Simulation summary

crystal & symmetry & case & theory & result \\
\hline
ScZrRuAl & P4mm, No. 99 & 99Ru Mössbauer spectroscopy & r²SCAN & isomeric shift of ruthenium referred to Ru metal -0.04 mm/s; eQV_zz(Ru) 0.12 mm/s; V$_{zz}$ at the Ru nucleus 1.55 ×10²¹ V/m²; η$_Q$(Ru) 0.00 \\
Rb$_2$Ni$_3$S$_4$ & Fmmm, No. 69 & - & r²SCAN & band gap pressure coefficient -3.7 meV/GPa; computed dE_g/d ln V 0.09 eV; computed dE_g^dir/d ln V -0.32 eV; inverse volume compressibility 24.0 GPa \\